cubic perovskite PdEuH₃ / r²SCAN / magnetic moment per atom: 1.4 Bohr magnetons per atom
NpCrSr₂O₆ in I4/m / r²SCAN+U / separation of the two highest valence bands in the VBM spin channel: 0.62 eV
Al₂InTi₉ in P4/mmm / r²SCAN / ΔH_f: -0.2 eV atom⁻¹
Mo₂PaSrO₈ in I4̄ / r²SCAN+U / shortest Mo–O bond length: 1.85 Å / shortest Pa–O bond length: 2.23 Å / shortest Sr–O bond length: 2.44 Å